Computed values

SCC-DFTB+LJ (tight binding) gives monoclinic C$_7$H$_8$S (P2$_1$, No. 4) (+2.4% biaxial strain in the (010) plane) a computed band gap of 4.35 eV.
HSEsol predicts that monoclinic Cu$_2$NiSnO$_4$ (P2/m, No. 10) (spins parallel) has a computed band gap of 1.89 eV.